LDA gives FeCoB (space group Ima2) (+1.5% biaxial strain in the (001) plane) a lattice constant a of 4.170 Å, a lattice constant b of 4.995 Å, a lattice constant c of 4.854 Å, a density of 8.251 g/cm³, a mean distance to the nearest neighbour of 2.094 Å and a shortest distance from Co to its first shell of neighbours of 2.088 Å. rev-vdW-DF2 gives AsCdClSi (space group P3m1) (2 GPa) a lattice constant a of 4.092 Å, a lattice constant c of 13.46 Å, a density of 4.271 g/cm³, a mean distance to the nearest neighbour of 2.504 Å, a shortest distance from Cl to its first shell of neighbours of 2.369 Å and a longest distance from Cl to its first shell of neighbours of 2.748 Å. PBE predicts that Hf<sub>3</sub>O<sub>8</sub>Ti (space group P-4m2) (12 GPa) has a lattice constant a of 3.496 Å, a lattice constant c of 10.13 Å, a density of 9.540 g/cm³ and a mean distance to the nearest neighbour of 2.018 Å. PBE+U gives KLi<sub>4</sub>O<sub>5</sub>V (space group P-1) a lattice constant a of 5.601 Å, a lattice constant b of 5.872 Å and a lattice constant c of 8.308 Å. PBEsol predicts that Ge<sub>6</sub>NbTa<sub>2</sub> (space group C222) (under biaxial strain of +1% in the (010) plane) has a lattice constant a of 4.986 Å, a lattice constant b of 8.510 Å, a lattice constant c of 6.820 Å, a density of 10.22 g/cm³, a mean distance to the nearest neighbour of 2.679 Å and a shortest distance from Ta to its first shell of neighbours of 2.690 Å. PBE gives B<sub>2</sub>CoNi<sub>3</sub> (space group Fmm2) a lattice constant a of 4.232 Å, a lattice constant b of 7.047 Å, a lattice constant c of 7.042 Å, a density of 8.117 g/cm³ and a mean distance to the nearest neighbour of 2.124 Å. PBE predicts that Fe<sub>2</sub>MnPt (space group Pmm2) (under biaxial strain of +2% in the (100) plane) has a lattice constant a of 2.997 Å, a lattice constant b of 4.243 Å, a lattice constant c of 8.507 Å, a density of 11.11 g/cm³, a mean distance to the nearest neighbour of 2.567 Å and a shortest distance from Fe to its first shell of neighbours of 2.512 Å. PBE predicts that Fe<sub>2</sub>Ge<sub>2</sub>LuMn<sub>2</sub> (space group P2<sub>1</sub>2<sub>1</sub>2) has a lattice constant a of 6.784 Å, a lattice constant b of 7.543 Å and a lattice constant c of 3.935 Å. PBE predicts that Sr2HfMnO6 (space group P4/mmm) (remark: not the ground state) has a lattice constant a of 4.037 Å, a lattice constant c of 7.891 Å, a density of 6.515 g/cm³, a mean distance to the nearest neighbour of 2.113 Å, a shortest distance from Hf to its first shell of neighbours of 2.019 Å and a longest distance from Hf to its first shell of neighbours of 2.086 Å. PBEsol predicts that MgO<sub>8</sub>Zn<sub>7</sub> (space group P3m1) (under biaxial strain of -3% in the (0001) plane) has a lattice constant a of 3.147 Å, a lattice constant c of 21.43 Å, a density of 5.510 g/cm³, a mean distance to the nearest neighbour of 1.954 Å, a shortest distance from Mg to its first shell of neighbours of 1.936 Å and a longest distance from Mg to its first shell of neighbours of 1.963 Å. PBEsol predicts that a sheet of Mo2S3Se has a lattice constant a of 3.171 Å, a lattice constant b of 5.487 Å, a mean distance to the nearest neighbour of 2.409 Å and a height between the outermost atoms of 3.271 Å. LDA predicts that O<sub>9</sub>Pb<sub>3</sub>SnTi<sub>2</sub> (space group Cm) (ε_[010] = +0.5%, uniaxial) (remark: doubtful: the cell may not be fully relaxed) has a lattice constant a of 9.781 Å, a lattice constant c of 6.834 Å, a density of 8.724 g/cm³, a mean distance to the nearest neighbour of 2.014 Å, a shortest distance from O to its first shell of neighbours of 1.806 Å and a longest distance from O to its first shell of neighbours of 2.088 Å.